Simulation summary

formula & symmetry & method & result \\
\hline
Lu3CSb & Pm-3m & r2SCAN meta-GGA & total magnetic moment per atom 0.00 μB per atom \\
Li2AgAl2 & R-3m & r2SCAN meta-GGA & volume 15.2 Å3/atom \\